Calculated properties

compound & functional & remark & result \\
\hline
tetragonal Bi$_{2}$O$_{2}$Se(103) with a monoclinic ZrSe$_{3}$(001) overlayer & r²SCAN+rVV10 with HSE06 band edges & - & valence band step from the substrate to the film -0.489 eV; conduction band step from the substrate to the film -0.491 eV \\
tetragonal Rb$_{2}$CaH$_{4}$(001) with a tetragonal AlInAs$_{2}$(100) [zincblende (110)] overlayer & r²SCAN+rVV10 with HSE06 band edges & - & valence band step from the substrate to the film 1.88 eV; conduction band step from the substrate to the film -1.15 eV \\
tetragonal BaTiO$_{3}$(100) with a rhombohedral RbTmS$_{2}$(0001) overlayer, fit 3 & r²SCAN+rVV10 with HSE06 band edges & 4f levels left out & valence band step from the substrate to the film 3.00 eV; conduction band step from the substrate to the film 2.89 eV \\
Ibam Ba2ZnAs2(110) on F-43m CuI(110) & r²SCAN+rVV10 with HSE06 band edges & - & valence band step from the substrate to the film 1.62 eV; conduction band step from the substrate to the film 0.180 eV \\
rhombohedral Sb$_{2}$Te$_{2}$Se(0001) with a trigonal Pr$_{2}$O$_{2}$Se(0001) overlayer & r²SCAN+rVV10 with HSE06 band edges & 4f levels left out & valence band step from the substrate to the film -0.182 eV; conduction band step from the substrate to the film 2.61 eV \\
cubic Ge(100) with an orthorhombic CaNb$_{2}$O$_{4}$(100) overlayer & r²SCAN+rVV10 with HSE06 band edges & - & valence band step from the substrate to the film -0.444 eV; conduction band step from the substrate to the film 0.977 eV \\
cubic Ge(111) with a trigonal Ge$_{2}$As$_{2}$Te$_{5}$(0001) overlayer & r²SCAN+rVV10 with HSE06 band edges & - & valence band step from the substrate to the film -0.242 eV; conduction band step from the substrate to the film -0.461 eV \\
monoclinic Ta$_{2}$O$_{5}$(111) with a monoclinic ScNbO$_{4}$(010) overlayer & r²SCAN+rVV10 with HSE06 band edges & - & valence band step from the substrate to the film -0.492 eV; conduction band step from the substrate to the film -0.0424 eV \\
F-43m ZnTe(110) on I-42d CuInSe2(110) & r²SCAN+rVV10 with HSE06 band edges & - & valence band step from the substrate to the film 0.0655 eV; conduction band step from the substrate to the film 1.36 eV \\
Fm-3m Xe(100) on Fm-3m BaO(100) & r²SCAN+rVV10 with HSE06 band edges & - & valence band step from the substrate to the film -3.89 eV; conduction band step from the substrate to the film -0.149 eV \\
rhombohedral Al$_{2}$O$_{3}$(0001) with a rhombohedral RbSmSe$_{2}$(10$\bar{1}$4) overlayer & r²SCAN+rVV10 with HSE06 band edges & 4f levels left out & valence band step from the substrate to the film 2.67 eV; conduction band step from the substrate to the film -3.02 eV \\
rhombohedral Al$_{2}$O$_{3}$(01$\bar{1}$2) with a trigonal Hf$_{2}$N$_{2}$S(01$\bar{1}$1) overlayer & r²SCAN+rVV10 with HSE06 band edges & - & valence band step from the substrate to the film 2.65 eV; conduction band step from the substrate to the film -3.80 eV \\
SiO$_{2}$(001) [P4$_{1}$2$_{1}$2] with a scheelite-type ZrGeO$_{4}$(001) overlayer & r²SCAN+rVV10 with HSE06 band edges & - & valence band step from the substrate to the film 0.148 eV; conduction band step from the substrate to the film -1.59 eV \\
cubic GaAs(100) with a cubic CsPbCl$_{3}$(100) overlayer, fit 2 & r²SCAN+rVV10 with HSE06 band edges & - & valence band step from the substrate to the film -0.476 eV; conduction band step from the substrate to the film -0.229 eV \\
orthorhombic InOF(101) with a cubic TiPtSn(110) overlayer & r²SCAN+rVV10 with HSE06 band edges & - & valence band step from the substrate to the film 3.19 eV; conduction band step from the substrate to the film 1.26 eV \\
rhombohedral CaCO$_{3}$(0001) with a trigonal MgBe$_{2}$N$_{2}$(0001) overlayer & r²SCAN+rVV10 with HSE06 band edges & - & valence band step from the substrate to the film 2.58 eV; conduction band step from the substrate to the film 0.875 eV \\
cubic InP(110) with a pyrochlore Gd$_{2}$Sn$_{2}$O$_{7}$(110) overlayer & r²SCAN+rVV10 with HSE06 band edges & 4f levels left out & valence band step from the substrate to the film -2.10 eV; conduction band step from the substrate to the film 1.07 eV \\
P3221 SiO2(01-11) on Fm-3m NaBr(110) & r²SCAN+rVV10 with HSE06 band edges & - & valence band step from the substrate to the film -1.64 eV; conduction band step from the substrate to the film 0.884 eV \\
Pa-3 PtAs2(110) on Fd-3m ZnFe2O4(110), fit 2 & r²SCAN+rVV10 with HSE06 band edges & - & valence band step from the substrate to the film 1.45 eV \\
Pnma Sb2S3(100) on Fd-3m Si(100) & r²SCAN+rVV10 with HSE06 band edges & - & valence band step from the substrate to the film -0.205 eV; conduction band step from the substrate to the film 0.464 eV \\
hexagonal MoS$_{2}$(0001) with a rhombohedral Sb$_{2}$Te$_{2}$Se(0001) overlayer & r²SCAN+rVV10 with HSE06 band edges & - & valence band step from the substrate to the film 0.855 eV; conduction band step from the substrate to the film -0.385 eV \\
R-3m LaCuO2(01-12) on P63mc InN(11-20) & r²SCAN+rVV10 with HSE06 band edges & - & valence band step from the substrate to the film -0.367 eV; conduction band step from the substrate to the film 2.76 eV \\
kesterite Cu$_{2}$ZnSnS$_{4}$(100) with a spinel MgSc$_{2}$S$_{4}$(100) overlayer, fit 2 & r²SCAN+rVV10 with HSE06 band edges & - & valence band step from the substrate to the film -0.938 eV; conduction band step from the substrate to the film 0.341 eV \\
hexagonal MoSe$_{2}$(0001) with a rhombohedral InF$_{3}$(01$\bar{1}$2) overlayer & r²SCAN+rVV10 with HSE06 band edges & - & valence band step from the substrate to the film -5.17 eV; conduction band step from the substrate to the film -0.129 eV \\
P63mc CdS(0001)A on R-3m Bi2Se3(0001) & r²SCAN+rVV10 with HSE06 band edges & - & valence band step from the substrate to the film 0.172 eV; conduction band step from the substrate to the film 2.14 eV \\
rhombohedral YOF(01$\bar{1}$2) with a triclinic CaGe$_{2}$O$_{5}$(100) overlayer, fit 2 & r²SCAN+rVV10 with HSE06 band edges & - & valence band step from the substrate to the film -0.722 eV; conduction band step from the substrate to the film -2.71 eV \\
tetragonal HgI$_{2}$(001) with a rhombohedral Sb$_{2}$Te$_{3}$(0001) overlayer & r²SCAN+rVV10 with HSE06 band edges & - & valence band step from the substrate to the film 1.38 eV; conduction band step from the substrate to the film -0.173 eV \\
trigonal La$_{2}$O$_{3}$(0001) with a zinc-blende BeTe(110) overlayer & r²SCAN+rVV10 with HSE06 band edges & - & valence band step from the substrate to the film 1.91 eV; conduction band step from the substrate to the film -0.976 eV \\
TiO$_{2}$(100) [P4$_{2}$/mnm] with a rhombohedral ZnSnF$_{6}$(11$\bar{2}$0) overlayer & r²SCAN+rVV10 with HSE06 band edges & - & valence band step from the substrate to the film -2.68 eV; conduction band step from the substrate to the film 0.274 eV \\
cubic LiBr(100) with a tetragonal Cu$_{2}$CdSnS$_{4}$(001) overlayer & r²SCAN+rVV10 with HSE06 band edges & - & valence band step from the substrate to the film 1.85 eV; conduction band step from the substrate to the film -3.21 eV \\
orthorhombic Ba$_{2}$ZnAs$_{2}$(110) with an orthorhombic La$_{3}$TaO$_{7}$(110) overlayer & r²SCAN+rVV10 with HSE06 band edges & - & valence band step from the substrate to the film -3.26 eV; conduction band step from the substrate to the film 0.553 eV \\
Pnma NdScO3(100) on P42/mnm SnO2(100), fit 2 & r²SCAN+rVV10 with HSE06 band edges & 4f levels left out & valence band step from the substrate to the film 0.670 eV; conduction band step from the substrate to the film 3.94 eV \\